crystal	system	theory	remark	Cu 2p3/2 binding energy (referenced to the Fermi level, calibrated to one measured line) [eV]	ΔBE(Cu 2p3/2) vs. the substrate peak [eV]	Cu 2p3/2 core-level shift excluding final-state screening, relative to the same line of the substrate [eV]	ΔBE_final(Cu 2p3/2) vs. substrate peak [eV]
pristine copper (111) substrate	surface Cu atom (bonded to H and 9 Cu, and to N of the adsorbate; 0.2 Å above the adsorbate-free surface's top heavy atom) beside the adsorbed product of the step NH2* → NH* + H* (earlier: NH2 is adsorbed alone), coverage = 1.14/nm2	r²SCAN ΔSCF on r²SCAN+rVV10 geometries	the product may have lower forms	932.63	-0.17	0.10	-0.27